crystal & case & method & remark & E$_{seg}$,min (from a bulk Ru interstitial site, negative if bound) [eV] \\
\hline
N impurity at the (10$\bar{1}$2) symmetric tilt boundary with [1$\bar{2}$10] tilt axis in hexagonal close-packed Ru & A = 0.69 nm² per solute & RPBE & the same calculation in r2SCAN missed its lab check & -0.97 \\